Computed values

LaNb$_{3}$O$_{9}$ (space group C2) was studied in r2SCAN, where its ρ equals 5.05 g/cc.
Within r2SCAN, Ag$_{2}$MnAsS$_{4}$ (space group I$\bar{4}$) is found to have a ρ of 4.35 g/cc.
Cu$_{17}$Mg$_{7}$O$_{24}$ (space group Pmm2) was studied in r2SCAN, where its ρ equals 5.67 g/cc.
Within r2SCAN, AgPdIrF$_{6}$ (space group P4$_{2}$nm) is found to have a ρ of 6.65 g/cc.